We ran DD-RSH-CAM on chalcopyrite AgAlSe2 [I-42d] and found that its theoretical E_gap is 2.82 eV. Measurements on it find a band gap of 2.55 eV (chalcopyrite).